First-principles data

## ordered Hf$_{0.5}$Zr$_{0.5}$C (space group P4/mmm), (110) surface, thickness t = 9.4 Å
DFT-PBE results
density of states within about 0.2 eV of the Fermi level: 0.166 states/eV per atom

## Y2TaNbO8 (space group C2), F substituting for O (site 4 of 4), 1 in 16
DFT-PBEsol results
substitution energy: 0.78 eV

## AlInCO (space group P3m1), (11-20) surface, thickness t = 8.5 Å
PBE+D3(BJ) results
remark: doubtful: it includes the strain energy of another functional's geometry
surface energy: 1.27 J/m2

## HfZrO4 (space group Pmmn), (010) surface, 7.1 Å film
revPBE results
electron affinity: 2.08 eV

## HgSbS3 (space group P-1), sheet, 2 layers
HSE06@PBE results
electron affinity: 4.86 eV

## wurtzite ZnTe (space group P63mc)
DFT-PBEsol results
lattice constant a: 4.278 Å
lattice constant c: 7.045 Å
density: 5.740 g/cm³
mean distance to the nearest neighbour: 2.626 Å
shortest distance between two atoms: 2.626 Å
experimental value: a = 4.31, c = 7.09 Å (hexagonal high-temperature form, high-temperature form, above 430 C); ZnTe (F-43m): density = 5.636 g/cm³ (300 K)

## BiMn (space group P6$_3$/mmc), (11-20) surface, thickness t = 8.4 Å
MS2 results
net moment: 1.85 μB/atom

## Ga$_2$ZnS$_4$ (space group I-42m), (101) surface, thickness t = 14.0 Å
DFT-PBEsol results
ionization energy: 6.28 eV